| Compound | Space group | Functional | Calculated separation of the self-trapped hole level from the CBM (any SOC correction included in the gap) [eV] |
|---|---|---|---|
| CsYCdSe3 | Cmcm | derived from HSE06, and from the study of self-trapping (r2SCAN, with the carrier's self-interaction removed), with any spin-orbit correction | 1.80 |
| N2O4 (dinitrogen tetroxide) | Im-3 | derived from HSE06, and from the study of self-trapping (r2SCAN+rVV10, with the carrier's self-interaction removed), with any spin-orbit correction | 2.44 |